First-principles data

wurtzite GaN [P63mc], Mn on Ga's site next to Sc on Ga's site, charge +2, spin 1, about Cs symmetry, nucleus: Ga with 4 N at 1.92 to 2.04 Å, 3.2 Å from the atom with the most spin, mean of 2 alike
functional: r2SCAN on HSE06 geometries
remark: the isotropic part lacks core polarization; in a test radical the isotropic part was over 25% off the all-electron value
isotropic hf interaction constant a of ⁶⁹Ga: 25.4 MHz
Ga-69 dipolar hyperfine constant A$_{dip}$ (A∥ = A$_{iso}$ + 2A_dip): 2.08 MHz

GaAs, N–Se defect pair ($\mathrm{N_{As}}$–$\mathrm{Se_{As}}$), charge 0, spin 1/2, about Cs symmetry, nucleus: Ga with 1 N at 2.07 Å and 3 As at 2.49 to 2.50 Å, 3.29 Å from the atom with the most spin
functional: DD-PBE0 on HSE06 geometries
remark: this charge is never the stable one; the cell is far too small for this state; rough, as it's sensitive to the k-mesh; the isotropic part lacks core polarization
isotropic hf interaction constant a of ⁶⁹Ga: 102 MHz
Ga-69 dipolar hyperfine constant A$_{dip}$ (A∥ = A$_{iso}$ + 2A_dip): 4.25 MHz

monoclinic Ga$_{2}$O$_{3}$, Al–Ca defect pair ($\mathrm{Al_{Ga}}$–$\mathrm{Ca_{Ga}}$), charge 0, spin 1/2, on the Ga site with 6 O at a mean 2.00 Å and the Ga site with 6 O at a mean 2.00 Å, about C1 symmetry, nucleus: Ga with 4 O at 1.83 to 1.87 Å, 4.19 Å from the atom with the most spin
functional: r2SCAN on HSE06 geometries
remark: the isotropic part lacks core polarization; in a test radical the isotropic part was over 25% off the all-electron value
isotropic hf interaction constant a of ⁶⁹Ga: -13.4 MHz
Ga-69 dipolar hyperfine constant A$_{dip}$ (A∥ = A$_{iso}$ + 2A_dip): 1.68 MHz

GaP, O–H defect pair ($\mathrm{O_{P}}$–$\mathrm{H_{i}}$), charge +1, spin 1/2, about Cs symmetry, nucleus: Ga with 4 P at 2.35 to 2.36 Å, 3.73 Å from the atom with the most spin, mean of 2 alike
functional: r2SCAN on HSE06 geometries
remark: this charge is never the stable one; the isotropic part lacks core polarization; in a test radical the isotropic part was over 25% off the all-electron value
isotropic hf interaction constant a of ⁶⁹Ga: 72.1 MHz
Ga-69 dipolar hyperfine constant A$_{dip}$ (A∥ = A$_{iso}$ + 2A_dip): 5.32 MHz